Calculated properties

1. ordered CsAuSe0.5S2.5 in #5: GGA-PBEsol formation energy per atom -0.50 eV atom⁻¹
2. VPtPdCu in #216: GGA-PBEsol formation energy per atom -0.21 eV atom⁻¹